{"compound": "Si2CGe", "space_group": "#31", "method": "PBE", "volume [Å³ per atom]": 15.2}
{"compound": "CdZnP2S6", "space_group": "#5", "system": "isolated sheet, 2-layer-thick film", "method": "HSE06", "electron affinity [eV]": 3.56}
{"compound": "FeB-type titanium monosilicide", "space_group": "#62", "system": "Ta on the Ti site, Ta doping level: 25%", "method": "PBE", "lattice constant a [Å]": 6.513, "lattice constant b [Å]": 3.672, "lattice constant c [Å]": 5.017, "mean distance from the doped site to its 7 nearest neighbours [Å]": 2.653, "change in volume per atom [%]": 0.529}
{"compound": "BiSbSeTe2", "space_group": "#8", "method": "PBE", "lattice constant a [Å]": 21.20, "lattice constant b [Å]": 4.299, "lattice constant c [Å]": 7.450, "density [g/cm³]": 6.553, "mean distance to the nearest neighbour [Å]": 2.983, "β of the conventional cell [°]": 97.10}
{"compound": "cadmium oxide (CdO)", "space_group": "#225", "system": "(1 1 0) surface plane, t_film = 9.9 Å", "observed": "CdO (Fm-3m): optical gap = 2.3 eV (undoped)", "method": "BLYP", "calculated band gap [eV]": 0.00}
{"compound": "Al3GaTeSe3", "space_group": "#8", "method": "PBE+D3(BJ)", "hole mass (harmonic mean over directions) [m_e]": 0.360, "shear modulus (Hill average) [GPa]": 17.40, "Young's modulus (Hill average) [GPa]": 43.48, "highest zone-centre vibration of the computed cell [cm⁻¹]": 444.7}
{"compound": "GaAlO3", "space_group": "#8", "system": "Pb on the Al site (4-fold site), Pb doping level: 16.7%", "method": "PBEsol", "remark": "doubtful: the moment doesn't fit the electron count, so bands are partly filled on this k-mesh", "net spin moment of the cell [μB]": 0.715, "largest spin moment on one atom [μB]": 0.157}
{"compound": "BiSbGa2Te6", "space_group": "#1", "method": "PBE+D3(BJ)", "lattice constant a [Å]": 4.252, "lattice constant b [Å]": 6.992, "lattice constant c [Å]": 11.12}
{"compound": "Fe2CoNi", "space_group": "#123", "method": "MACE-MPA-0 (machine-learned potential)", "shear modulus (Hill average) [GPa]": 59.95, "Young's modulus (Hill average) [GPa]": 162.0, "elastic constant C11 [GPa]": 208.2, "elastic constant C12 [GPa]": 182.8, "elastic constant C13 [GPa]": 162.4, "elastic constant C33 [GPa]": 205.2}
{"compound": "germanium-IV", "system": "(1 1 0) surface plane, d_slab = 9.8 Å, hydrogen termination", "method": "BLYP", "remark": "doubtful: it includes the strain energy of another functional's geometry", "surface energy relative to the bulk and H2 molecules [J/m²]": 0.330}
{"compound": "In3GaSc2N6", "space_group": "Cm", "method": "MACE-MPA-0 (machine-learned potential)", "bulk modulus [GPa]": 119}
{"compound": "HfNCl", "system": "Nb substituting for Hf in a sheet, 1 in 8", "method": "PBE", "remark": "doubtful", "work function [eV]": 4.42}
{"compound": "BiSbTe3", "space_group": "#12", "system": "isolated sheet, 2-layer-thick film", "method": "PBEsol+D3(BJ)", "ionization potential [eV]": 4.87}
{"compound": "HfVSi", "space_group": "#129", "system": "(1 0 0) surface plane, t_film = 7.2 Å", "method": "LDA", "work function [eV]": 4.34}
{"compound": "V2Cl", "space_group": "#21", "system": "(0 0 1) surface plane, t_film = 23.0 Å", "method": "PBE", "density of states within about 0.2 eV of the Fermi level [states/eV per atom]": 1.364}
{"compound": "TiVO4", "space_group": "Cmmm", "system": "(010) surface, 9.8 Å film", "method": "PBEsol", "work function [eV]": 5.27}
{"compound": "Nb2WMoS8", "space_group": "#187", "system": "Sb on the S site (site 1 of 4), 1/24 substitution", "method": "rev-vdW-DF2", "lattice constant a [Å]": 3.226, "lattice constant c [Å]": 25.02, "mean distance from the doped site to its 3 nearest neighbours [Å]": 2.967, "change in volume per atom [%]": 1.395}
{"compound": "germanium monosulfide (GeS)", "space_group": "#160", "observed": "GeS (amorphous): density = 3.31 g/cm³ (freshly precipitated powder)", "method": "rVV10", "lattice constant a [Å]": 3.842, "lattice constant c [Å]": 10.26, "density [g/cm³]": 3.976, "mean distance to the nearest neighbour [Å]": 2.570, "mean distance from S to its 3 nearest neighbours [Å]": 2.570}
{"compound": "Zr2VN3", "space_group": "#164", "system": "neutral vanadium vacancy, 24-atom supercell, referenced to the pure elements", "method": "PBEsol", "remark": "doubtful", "defect formation energy [eV]": 2.13}
{"compound": "Zr3HfO8", "space_group": "#38", "system": "neutral Zr vacancy (site 1 of 2), 24-atom supercell, referenced to the pure elements", "method": "PBEsol", "defect formation energy [eV]": 16.51}
{"compound": "Ca2PI", "space_group": "R-3m", "system": "(11-20) surface, 4.3 Å film", "method": "PBE", "surface energy [J/m²]": 0.56}
{"compound": "Sb4Se3Te3", "space_group": "C2/m", "system": "(010) surface, 4.1 Å film", "method": "PBEsol", "ionization potential [eV]": 4.66}
{"compound": "ZrTiN2", "space_group": "P4/mmm", "system": "B substituting for N (next to 2 Ti and 4 Zr), 1 in 16", "method": "PBE", "density of states within about 0.4 eV of the Fermi level [states/eV per atom]": 0.417}
{"compound": "In2SeS", "system": "neutral Se vacancy in a sheet, 36-atom supercell", "method": "PBE", "remark": "doubtful", "electron affinity [eV]": 4.92}